A Zn atom (neighbours O at 1.89, 1.91 and 1.93 Å; nearest metal In at 3.22 Å; 3.29 Å from the defect) at interstitial H (charge +1; as a hydroxyl; nearest metals Zn at 2.4 Å, Ga at 2.5 Å, Zn at 2.7 Å, Zn at 3.3 Å and Zn at 3.3 Å) in low-density amorphous InGaZnO₄ (4.75 g/cm³) was studied in HSE06 on r²SCAN geometries (remark: such values missed their lab check; a learned potential made the glass; includes a lasting rearrangement of the glass), where its quadrupole coupling C_Q of ⁶⁷Zn equals 50.5 MHz and its field-gradient asymmetry η equals 0.20. Within HSE06 on r²SCAN geometries, a Zn atom (bonded to 4 O; 2.35 Å from the defect) at interstitial H (charge -1; as a hydroxyl; nearest metals Zn at 2.3 Å, Zn at 2.3 Å, Zn at 2.4 Å, Zn at 2.5 Å and Zn at 2.7 Å) in amorphous In-Zn oxide (In:Zn = 1:3) (remark: such values missed their lab check; a learned potential made the glass; it may ionize in a larger cell; metals trap two of the electrons, and in HSE06 such forms are almost never as stable as charge +1; includes a lasting rearrangement of the glass; the sign means little, as η is near 1) is found to have a quadrupole coupling C_Q of ⁶⁷Zn of -16.7 MHz. A Zn atom (bonded to 4 O; 3.75 Å from the defect) at an O vacancy (charge +2; the missing O was bonded to 1 In and 3 Zn; nearest metals Zn at 1.8 Å, Zn at 2.4 Å, Zn at 2.5 Å, Zn at 2.9 Å and In at 3.2 Å) in amorphous mixed oxide of indium, gallium and zinc in the atomic proportions 5:1:6 was studied in DFT-r2SCAN (remark: such values missed their lab check; a learned potential made the glass), where its quadrupole coupling C_Q of ⁶⁷Zn equals 13.0 MHz and its field-gradient asymmetry η equals 0.58. Within DFT-r2SCAN, a Zn atom (bonded to 4 O; 3.30 Å from the defect) at interstitial H (charge +1; as a hydroxyl; nearest metals In at 2.5 Å, Zn at 2.5 Å, Zn at 2.5 Å, Zn at 2.7 Å and In at 2.8 Å) in amorphous mixed oxide of indium, gallium and zinc in the atomic proportions 1:1:4 (remark: such values missed their lab check; a learned potential made the glass; includes a lasting rearrangement of the glass) is found to have a quadrupole coupling C_Q of ⁶⁷Zn of 27.0 MHz and a field-gradient asymmetry η of 0.34. Within LAK on r²SCAN geometries, a Zn atom (bonded to 4 O at 1.90 to 2.07 Å) in amorphous mixed oxide of indium, gallium and zinc in the atomic proportions 1:3:2 (defect-free, quenched sample 4) (remark: such values missed their lab check; a learned potential made the glass) is found to have a quadrupole coupling C_Q of ⁶⁷Zn of 19.1 MHz. Within LAK on r²SCAN geometries, a Zn atom (bonded to 4 O; 1.98 Å from the defect) at an O vacancy (charge +2; the missing O was bonded to 1 Ga and 2 Zn; nearest metals Zn at 2.0 Å, Ga at 2.0 Å, Zn at 2.5 Å, Zn at 3.2 Å and Ga at 3.2 Å) in a-GaZnO (Ga:Zn = 1:5) (remark: such values missed their lab check; a learned potential made the glass) is found to have a quadrupole coupling C_Q of ⁶⁷Zn of 22.3 MHz. A Zn atom (bonded to 3 O and 1 H; to 4 O without the defect; 1.82 Å from the defect) at an O vacancy holding one H (charge +1; as H on metal; the missing O was bonded to 1 In, 1 Ga and 2 Zn; nearest metals In at 2.0 Å, Zn at 2.3 Å, Zn at 2.4 Å, Ga at 2.7 Å and Zn at 3.5 Å) in amorphous mixed oxide of indium, gallium and zinc in the atomic proportions 1:1:2 was studied in LAK on r²SCAN geometries (remark: such values missed their lab check; a learned potential made the glass; includes a lasting rearrangement of the glass), where its quadrupole coupling C_Q of ⁶⁷Zn equals -29.7 MHz. Within HSE06 on r²SCAN geometries, a Zn atom (bonded to 3 O at 1.87 to 1.95 Å) in amorphous mixed oxide of indium, gallium and zinc in the atomic proportions 4:2:3 (defect-free, quenched sample 3) (remark: such values missed their lab check; a learned potential made the glass) is found to have a quadrupole coupling C_Q of ⁶⁷Zn of 53.7 MHz. Within HSE06 on r²SCAN geometries, a Zn atom (bonded to 4 O; 3.32 Å from the defect) at interstitial H (charge -1; as a hydroxyl; nearest metals Zn at 2.4 Å, Zn at 2.4 Å, In at 2.6 Å, Zn at 2.7 Å and Zn at 2.7 Å) in amorphous mixed oxide of indium, gallium and zinc in the atomic proportions 1:3:6 (remark: such values missed their lab check; a learned potential made the glass; metals trap two of the electrons, and in HSE06 such forms are almost never as stable as charge +1) is found to have a quadrupole coupling C_Q of ⁶⁷Zn of -18.0 MHz. A Zn atom (bonded to 4 O; 3.97 Å from the defect) at interstitial H (charge -1; as a hydroxyl; nearest metals Zn at 2.4 Å, Zn at 2.5 Å, Zn at 2.5 Å, Zn at 2.5 Å and Zn at 2.6 Å) in amorphous In-Zn oxide (In:Zn = 1:5) was studied in LAK on r²SCAN geometries (remark: such values missed their lab check; a learned potential made the glass; it may ionize in a larger cell; metals trap two of the electrons, and in HSE06 such forms are almost never as stable as charge +1), where its quadrupole coupling C_Q of ⁶⁷Zn equals 27.5 MHz. Within DFT-r2SCAN, a Zn atom (bonded to 4 O; to 5 O without the defect; 2.50 Å from the defect) at an O vacancy (charge 0; the missing O was bonded to 2 In, 1 Ga and 1 Zn; nearest metals In at 1.6 Å, In at 2.0 Å, Zn at 2.5 Å, Ga at 2.8 Å and Zn at 3.6 Å) in amorphous mixed oxide of indium, gallium and zinc in the atomic proportions 5:1:3 (remark: such values missed their lab check; a learned potential made the glass; the sign means little, as η is near 1) is found to have a quadrupole coupling C_Q of ⁶⁷Zn of -19.8 MHz and a field-gradient asymmetry η of 0.95. A Zn atom (with a share of the trapped electrons; neighbours O at 1.93, 2.01 and 2.22 Å; nearest metal Ga at 2.37 Å; 4.56 Å from the defect) at an O vacancy holding one H (charge -1; as H on metal; the missing O was bonded to 3 In and 1 Ga; nearest metals In at 1.8 Å, In at 2.4 Å, Ga at 2.6 Å, In at 3.5 Å and In at 3.6 Å) in amorphous In-Ga-Zn oxide (In:Ga:Zn = 2:1:1) was studied in DFT-r2SCAN (remark: such values missed their lab check; a learned potential made the glass; it may ionize in a larger cell; metals trap two of the electrons, and in HSE06 such forms are almost never as stable as charge +1; includes a lasting rearrangement of the glass; the sign means little, as η is near 1), where its quadrupole coupling C_Q of ⁶⁷Zn equals 26.1 MHz and its field-gradient asymmetry η equals 0.94.